crystal  symmetry  case  functional  result
PbZnGd  P63/mmc, hexagonal  -  DFT-PBE  total magnetic moment per atom 2.40 μ_B/atom
ordered AgCl0.25I0.75  P3m1, trigonal  -  DFT (LDA)  V/N 27.5 Å^3/atom
Co2Ni2Cu  R-3m  -3% biaxial strain in the (0001) plane  DFT-PBEsol  density of states within about 0.2 eV of the Fermi energy 1.027 states/eV per atom; electron spin polarization in an energy window around EF -67.20 %; maximum local spin moment 1.571 μ_B; strain energy Es 31.82 meV atom⁻¹; ⟨σ∥⟩ (tension positive) -17.55 GPa
rock-salt HfN  Fm-3m, cubic  -  r2SCAN+SOC  density of states within about 0.2 eV of the Fermi energy 0.298 states/eV per atom; Fermi-surface average of vF 10.89 10⁵ m/s